First-principles data

According to DFT (r2SCAN), Be2Ga2O5 in No. 20 has a magnetic moment of 0.0 μB per atom.
According to r2SCAN+U, Ba4Fe6O13 in No. 217 has a magnetic moment of 0.0 μB per atom.
According to DFT (r2SCAN), LiFePd2 in No. 225 has a magnetic moment of 1.0 μB per atom.
According to DFT (r2SCAN), W3MoB2 in No. 42 has a magnetic moment of 0.0 μB per atom.
According to DFT (r2SCAN), Ni2BeGe in Fm-3m has a magnetic moment of 0.0 μB per atom.
At the DFT (r2SCAN) level, Tl3VO4 in No. 198 shows a magnetic moment of 0.0 μB per atom.
At the DFT (r2SCAN) level, TiCdB in No. 194 shows a magnetic moment of 0.0 μB per atom.
At the DFT (r2SCAN) level, CeCoAl in No. 62 shows a magnetic moment of 0.0 μB per atom.
According to r2SCAN+rVV10, LiCu2TaTe4 in No. 111 has a magnetic moment of 0.0 μB per atom.
According to PBE0, SrCrO2 in No. 123 has a magnetic moment of 0.0 μB per atom.
According to DFT (r2SCAN), LuBi in No. 194 has a magnetic moment of 0.0 μB per atom.
At the DFT (r2SCAN) level, Y2ThMn4Ge4 in No. 139 shows a magnetic moment of 0.0 μB per atom.
According to DFT (r2SCAN), BaCa3Se4 in No. 187 has a magnetic moment of 0.0 μB per atom.
At the DFT (r2SCAN) level, NaCu(SO4)F in No. 15 shows a magnetic moment of 0.0 μB per atom.
According to DFT-PBE, Ag2MnSnSe4 in No. 121 has a magnetic moment of 0.0 μB per atom.
At the r2SCAN+U level, Fe2O(AsO4) in I41md shows a magnetic moment of 0.0 μB per atom.
According to DFT (r2SCAN), ScAsSe in P4/nmm has a magnetic moment of 0.0 μB per atom.
According to DFT (r2SCAN), La(CN)3 in No. 176 has a magnetic moment of 0.0 μB per atom.
At the r2SCAN+U level, CsFe(SO4)2 in P-3 shows a magnetic moment of 0.0 μB per atom.
At the r2SCAN+U level, Co2PdF6 in P42/mnm shows a magnetic moment of 0.0 μB per atom.
According to r2SCAN+rVV10, Cs2K3AgAs2 in No. 166 has a magnetic moment of 0.0 μB per atom.
At the r2SCAN+rVV10 level, MnNiBi in P4/nmm shows a magnetic moment of 1.5 μB per atom.
At the DFT (r2SCAN) level, CoTaO4 in No. 109 shows a magnetic moment of 0.0 μB per atom.
At the hybrid DFT (HSE06) level, Li2NiFeO4 in No. 10 shows a magnetic moment of 0.0 μB per atom.
At the DFT (r2SCAN) level, BaSiB2O6 in P21/c shows a magnetic moment of 0.0 μB per atom.
At the DFT (r2SCAN) level, HfFe5 in No. 191 shows a magnetic moment of 1.9 μB per atom.
At the r2SCAN+rVV10 level, BaAuSb in P63/mmc shows a magnetic moment of 0.0 μB per atom.
At the r2SCAN+rVV10 level, HfCl2 in No. 160 shows a magnetic moment of 0.0 μB per atom.
At the DFT-PBE level, Na2S2O7 in P1 shows a magnetic moment of 0.0 μB per atom.
According to hybrid DFT (HSE06), LiAuCl2 in No. 180 has a magnetic moment of 0.0 μB per atom.
At the r2SCAN+U level, LiMnAsO4 in No. 7 shows a magnetic moment of 0.0 μB per atom.
At the DFT (r2SCAN) level, AcAgO3 in No. 221 shows a magnetic moment of 0.0 μB per atom.